Computed values

compound & symmetry & case & functional & remark & lowest stable charge [e] \\
\hline
monoclinic Al7BN8 & Cm & point defect Y_Al, ordered alloy, Wyckoff position 4b, coordinated by 4 N at an average distance of 1.90 Å & DD-RSH-CAM & the carriers may be the host's own; a further charge may be stable & -2 \\
monoclinic HfZrO4 & P2_1 & point defect C_Hf, atomically ordered alloy & HSE06 & a further charge may be stable & -4 \\
4H-SiC & P63mc & Y on C's site, on the 2a site with 4 Si neighbours at a mean 1.89 Å & r2SCAN with HSE06 band edges & a further charge may be stable; this method missed its lab check & -1 \\
orthorhombic ZrO2 & Pca2_1 & point defect Co_i & DD-RSH-CAM & a lower state may be missing; a further charge may be stable; this method missed its lab check & -1 \\